low-density a-InGaZnO4 (ρ = 4.75 g/cm³), In atom (bonded to 5 O; 3.56 Å from the defect) at interstitial H (charge -1; as H on metal; nearest metals Ga at 1.6 Å, Zn at 2.4 Å, Ga at 3.3 Å, Zn at 3.4 Å and Zn at 3.5 Å) by r2SCAN (remark: not checked against measurements; a learned potential made the glass; usually not the lowest form at this charge; without the cell's charged background, about 0.2 eV higher per unit of positive charge; with the core hole its sign may differ) → initial-state In 1s core-level shift (CLS) from the mean In binding energy in the defect-free film -0.16 eV, initial-state contribution to the In 1s binding energy shift, referenced to the same atom with no defect present -0.07 eV
gaseous CoF, name: cobalt monofluoride by ωB97X-D3(BJ) (remark: a ground state's spin is unsure) → distance between the cobalt and fluorine atoms 1.761 Å
the gas-phase ion-pair formation e⁻ + AlMe(CF3) → AlMe⁺ + CF3⁻ + e⁻ by r²SCAN-D4//ωB97X-D3(BJ) (remark: not checked against measurements) → minimum energy thermochemically required for the reaction at 0 K 8.02 eV
amorphous phase of In-Ga-Zn-O with 4:2:3 cation stoichiometry, Ga atom (with a share of the trapped electrons; neighbours O at 1.84, 1.90 and 2.01 Å; nearest metal Zn at 2.54 Å; 1.53 Å from the defect) at an O vacancy (charge 0; the missing O was bonded to 1 In, 1 Ga and 1 Zn; nearest metals Ga at 1.5 Å, Zn at 1.6 Å, In at 2.1 Å, In at 3.2 Å and In at 3.4 Å) by r2SCAN (remark: not checked against measurements; a learned potential made the glass; with the core hole its sign may differ) → initial-state Ga 1s core-level shift (CLS) from the mean Ga binding energy in the defect-free film 0.34 eV, initial-state contribution to the Ga 1s binding energy shift, referenced to the same atom with no defect present 0.29 eV
Ru(0001) surface with a 1/4 ML p(2×2) oxygen adlayer in hcp hollow sites, Si atom (in C3H9Si; bonded to 3 C, and to O of the surface) of reacted SiMe3Cl (split into C3H9Si (on O) and Cl (on Ru)), surface concentration Γ = 0.99 nm⁻² by RPBE ΔSCF on r²SCAN+rVV10 geometries (remark: not checked against measurements; other products may be lower) → BE(Si 2p3/2) + Φ(adsorbate-free surface) − BE(Si 2p3/2, Si bonded to 3 C and Cl in SiMe3Cl gas) -1.34 eV
the gas-phase dissociative electron attachment e⁻ + ZrCl4(OMe2) → ZrCl3(OMe2)⁻ + Cl by r²SCAN-D4//ωB97X-D3(BJ) (remark: not checked against measurements; a ground state's spin is unsure) → minimum energy thermochemically required for the reaction at 0 K 4.03 eV
amorphous phase of In-Ga-Zn-O with 2:1:1 cation stoichiometry, O atom (bonded to 2 In and 2 Zn; 3.24 Å from the defect) at interstitial H (charge -1; as H on metal; nearest metals Ga at 1.8 Å, In at 2.0 Å, Zn at 2.5 Å, In at 3.1 Å and Ga at 3.2 Å) by LAK on r²SCAN geometries (remark: such values missed their lab check; a learned potential made the glass; usually not the lowest form at this charge; the sign means little, as η is near 1) → ¹⁷O NMR quadrupolar coupling parameter C_Q 1.78 MHz
amorphous silicon oxycarbide with 9% C and no H (modelled as Si42C10O64), reaction Si-O + NH3 → Si-NH2 + H-O of one molecule with one Si-O bond, at one 1.67 Å bond picked for a low transition state, with the attacked Si bonded to 4 O, and the leaving O to 2 Si at an angle of 158° to the bond by rev-vdW-DF2 on r²SCAN+rVV10 geometries (remark: barely checked against measurements; the glass is a bond-switching model; other bonds change too; probably about 0.2 eV too low, to judge by coupled cluster on molecules; includes the molecule's move from another atom, where it may react more easily) → transition-state energy above the molecule's lowest state beside the bond 0.87 eV
Cu (Fm-3m), free-standing 0.99 nm diameter [111] nanowire, 42 atoms per repeat, 300 K, current along the wire by PBEsol on rescaled r²SCAN geometries (remark: not checked against measurements) → ballistic conductance for a Fermi level shift of -0.2 eV 9.77 G₀, ballistic conductance for a Fermi level shift of -0.1 eV 11.0 G₀, ballistic conductance for a Fermi level shift of +0.1 eV 8.06 G₀, ballistic conductance for a Fermi level shift of +0.2 eV 10.3 G₀
amorphous phase of In-Ga-Zn-O with 1:3:2 cation stoichiometry, O atom (bonded to 2 Ga and 1 Zn; 3.12 Å from the defect) at an O vacancy (charge +2; the missing O was bonded to 1 In, 1 Ga and 2 Zn; nearest metals In at 2.4 Å, Zn at 2.5 Å, Zn at 2.8 Å, Ga at 3.0 Å and Ga at 3.3 Å) by LAK on r²SCAN geometries (remark: such values missed their lab check; a learned potential made the glass) → ¹⁷O NMR quadrupolar coupling parameter C_Q 4.46 MHz
amorphous SiO2 with 4.1×10¹⁴ OH/cm², reaction O-H* + Hf(NEtMe)4 → O-Hf(NEtMe)3* + HNEtMe (Hf(NEtMe)4 = tetrakis(ethylmethylamido)hafnium) at a full inhibitor layer of (dimethylamino)trimethylsilane (bound by SiMe3(NMe2) + H* → SiC3H9* + C2H7N; 2.8 per nm²), 1.45 nm² supercell by r²SCAN+rVV10 (remark: not checked against measurements; an unconfirmed saddle; one patch of a glass that a learned potential made; the slab has a lower form) → E_TS relative to the separated reactants 1.04 eV, barrier height measured from the adsorbed state 1.79 eV
otherwise H-covered Si(001)-2×1, band of the antisymmetric deformation of GeH3 bonded to Ge (4 modes per cell) at the reacting site after the step Ge2H6(g) → GeH3* + GeH3* (at the two atoms of one dimer (bare Ge and bare Ge)), 2.4 nm² cell by PBEsol (remark: not checked against measurements; the product may have lower forms; rough, from few k-points) → infrared band strength per cell, summed over the two in-plane axes 220 km/mol
H2O adsorbed on Al/Ni-terminated NiAl(110) by rev-vdW-DF2 → ΔZPVE on adsorption 0.07 eV, q_Bader(ads) -0.10 e, work function change upon adsorption at one adsorbate per 0.94 nm² -0.65 eV, maximum harmonic vibrational wavenumber of the adsorbate 3584 cm-1
3C-SiC (F-43m, no. 216), point defect Ta(C), 1E20 defects/cm3 of charge +3, Ta shifted off its lattice site (interstitial-like, adjacent vacancy), phonon scattering by carriers not included by r²SCAN + T-matrix and Boltzmann transport (remark: this method missed its lab check on dopants that give free carriers; may not be converged in the phonon mesh) → lattice thermal conductivity κ_L at room temperature in the mass-only approximation for defect scattering 169 W/m-K
TaSi2 (P6_222, no. 180), point defect V(Ta) by LAK + defect scattering theory (remark: not checked against measurements) → Tr(Δρ_0)/(3c) (c → 0) 66.4 μΩ cm per at.%
a-Si3N4 slab terminated by NH2 (4.3 nm⁻²) and NH (4.3 nm⁻²), reaction N-H* + SiH3Cl → N-SiH2Cl* + H2, surface cell area 1.16 nm², p = 10 Pa by transition-state theory on optB88-vdW//r²SCAN+rVV10 (remark: r2SCAN+rVV10 missed its lab check on sticking probabilities; its edge-sharing tetrahedra may be unusually reactive; one patch of a glass that a learned potential made; other bonds change too; the slab has a lower form; with estimated vibrations) → log10 of net reaction events per site per second at 150 °C, disregarding competing reactions -8.1, log10 of net reaction events per site per second at 250 °C, disregarding competing reactions -6.5, log10 of net reaction events per site per second at 350 °C, disregarding competing reactions -5.4, log10 of net reaction events per site per second at 450 °C, disregarding competing reactions -4.6